With TASK on r2SCAN geometries, we obtain for niobium-doped cubic SrTiO₃ (space group Pm-3m), 3.7% Ti-site substitution, 6.2×10²⁰ cm⁻³ (neutral dopants in a periodic supercell, undoped r2SCAN lattice parameters, without SOC) (remark: the same calculation in HSE06 missed its lab check; forms that distort the whole host were lower) a calculated dopant-induced band-gap change ΔEg between host-derived band edges of 0.060 eV.